When CaReBr6 (space group R-3) is calculated with r2SCAN+rVV10 shifted to the HSE06 gap, the calculated onset energy in excess of the band gap Eg is 0.12 eV, the direct absorption onset at α = 10 μm⁻¹ is 2.85 eV, the optical absorption coefficient for vertical transitions at a wavelength of 589 nm is 0.00 per μm and the limiting efficiency of a 0.5-micrometre-thick solar cell based on the direct absorption spectrum is 9.9 %. We ran r2SCAN+rVV10 shifted to the HSE06 gap on KYPo2 (space group R-3m) and found that its calculated onset energy in excess of the band gap Eg is 0.80 eV, its direct absorption onset at α = 10 μm⁻¹ is 2.59 eV, its optical absorption coefficient for vertical transitions at a wavelength of 589 nm is 0.00 per μm and its limiting efficiency of a 0.5-micrometre-thick solar cell based on the direct absorption spectrum is 7.9 %. We ran r2SCAN shifted to the HSE06 gap on RbAg2Hg2F7 (space group Immm) and found that its calculated onset energy in excess of the band gap Eg is 1.03 eV, its direct absorption onset at α = 10 μm⁻¹ is 4.61 eV, its optical absorption coefficient for vertical transitions at a wavelength of 589 nm is 0.00 per μm and its limiting efficiency of a 0.5-micrometre-thick solar cell based on the direct absorption spectrum is 6.3 %. When K2Tl2PtO6 (space group C2/m) is calculated with r2SCAN shifted to the HSE06 gap, the calculated onset energy in excess of the band gap Eg is 0.58 eV, the direct absorption onset at α = 10 μm⁻¹ is 3.38 eV, the optical absorption coefficient for vertical transitions at a wavelength of 589 nm is 0.00 per μm and the limiting efficiency of a 0.5-micrometre-thick solar cell based on the direct absorption spectrum is 4.4 %.